Simulation summary

RuBi12O20 (space group I23, #197) | r²SCAN shifted to the HSE06 gap with spin–orbit coupling | long-wavelength index of refraction 2.49 | ion-clamped dielectric constant 6.20 | n(589 nm) 2.78 | direct-transition absorption onset at α = 1 × 10⁴ cm⁻¹ 1.83 eV | calculated onset energy in excess of the band gap E_g 0.01 eV | direct-transition absorption onset at α = 10 × 10⁴ cm⁻¹ 2.05 eV
CoMo3Zr2 (space group P63/mmc, #194) | DFT-r2SCAN | distance between nearest molybdenum atoms 2.58 Å | Mo–Co nearest-neighbor distance 2.67 Å | Zr–Co nearest-neighbor distance 3.05 Å